First-principles data

Formula & Symmetry & System & Theory & Remark & Density of states within about 0.4 eV of the Fermi energy [states/eV per atom] \\
\hline
Sn2GeSi & P3m1 & Sb substituting for Sn (site 3 of 4), 1 in 16 & PBEsol & - & 0.172 \\
Hf2SSe2Te & P3m1 & - & PBE+D3(BJ) & doubtful & 0.181 \\
trigonal MoSi2C3 & P3m1, no. 156 & B_C center (site 1 of 6), 1 in 24 & PBE & - & 0.333 \\
tetragonal Ba5Ge3 & P4/ncc, no. 130 & neutral V_Ge center (next to 1 Ge), 32-atom cell & PBEsol & - & 0.646 \\